| Crystal | Functional | b-axis hole effective mass [m_0] | m*h,a [m_0] |
|---|---|---|---|
| changoite (Na2Zn(SO4)2·4H2O) | DFT-r2SCAN | 10 | 12 |